{"formula": "CeNi9Si2", "sg": "I41/amd", "xc": "r²SCAN", "Ni–Si nearest-neighbor distance [Å]": 2.31, "Ce–Ni nearest-neighbor distance [Å]": 3.00}